crystal & space group & case & theory & remark & result & experiment \\
\hline
RuVO4 & Cmmm & (010) surface, 13.1 Å film & LDA & - & density of states within about 0.2 eV of the Fermi level 0.640 states/eV per atom & - \\
BaSnF6 (barium hexafluorostannate) & No. 148 & (11-20) surface, 11.4 Å film & HSEsol & - & computed band gap 7.2 eV & - \\
Si3CGe2 & I-4m2 & (100) surface, 5.4 Å film & PBEsol & - & density of states within about 0.2 eV of the Fermi level 0.425 states/eV per atom & - \\
HfTiV2O8 & - & two-dimensional (2D) nanosheet & PBEsol & doubtful: the cell and its end members may not have kept one structure & energy of mixing from TiVO4 and HfVO4 as such sheets 10.78 meV/atom & - \\
rhombohedral LN & No. 161 & - & HSEsol & - & computed band gap 4.9 eV & optical gap 3.78 eV (ferroelectric, direct, optical absorption) \\
TiN (titanium mononitride) & No. 194 & - & PBEsol & - & energy of formation -1.9 eV/atom & TiN (NaCl type, Fm-3m): formation enthalpy -336 kJ/mol (298 K) \\
wurtzite zinc(II) selenide (10-10) surface & - & 3.4 Å film & PBEsol & - & electron affinity 3.4 eV & ZnSe (cubic, F-43m): electron affinity 4.09 eV \\
Na2TaNbO6 (11-20) surface & No. 148 & 11.0 Å film & PBE & - & ionization energy 6.6 eV & - \\
LaSO (110) surface & No. 64 & 5.4 Å film & LDA & - & electron affinity 2.1 eV & - \\
4H-tin(IV) sulfide & No. 186 & N on the S site (N_{S}) (site 1 of 2), 1 in 16 & PBE+D3(BJ) & - & lattice constant a 3.650 Å; lattice constant c 11.53 Å; mean distance from the doped site to its 3 nearest neighbours 2.216 Å; change in volume per atom -1.796 % & - \\
MnP-type zirconium monotelluride (001) surface & - & 7.0 Å film & PBE & - & density of states within about 0.2 eV of the Fermi level 0.910 states/eV per atom & - \\
ordered Si0.125Ge0.875 & No. 215 & - & GFN1-xTB (tight binding) & - & volume 24 Å³/atom & - \\
BiSb5Te9 & No. 8 & - & PET-OMat-S+D3(BJ) (machine-learned potential) & - & volume 32 Å³/atom & - \\
GaAl2P2As & No. 44 & - & r²SCAN & - & hole mass (harmonic mean over directions) 0.297 m_e & - \\
PbSnCl6 & C2 & - & PBE+D3(BJ) & - & volume 31 Å³/atom & - \\
CaInAl2As (11-20) surface & No. 156 & 8.8 Å film & PBE & doubtful & density of states within about 0.2 eV of the Fermi level 0.335 states/eV per atom & - \\
In3GaSe3S & No. 156 & neutral In vacancy (V_{In}) (next to 1 In and 3 Se), 32-atom cell, from the pure elements & r²SCAN+D3(BJ) & - & defect formation energy 3.2 eV & - \\
Ca6Ge2SO & No. 12 & - & r²SCAN & - & volume 24 Å³/atom & - \\
Mg4Cd4S4Te3Se & Imm2 & - & PBEsol & - & mean electron mass 0.16 m_e & - \\
Zr2N (001) surface & No. 136 & 8.2 Å film & r²SCAN & - & work function 3.0 eV & - \\
ordered GaTe0.5Se0.5 & No. 186 & two-dimensional (2D) nanosheet, 3 layers & LDA & - & mean electron mass 0.13 m_e & - \\
B1 barium sulphide (110) surface & - & 13.7 Å film & PBEsol & - & surface energy 0.7 J/m2 & - \\
delta-tungsten mononitride (11-20) surface & No. 187 & 4.3 Å film & PBE & doubtful: it includes the strain energy of another functional's geometry & surface energy 2.0 J/m2 & - \\
ZrHf2TiO8 & No. 21 & - & PBEsol & - & computed band gap 2.9 eV & - \\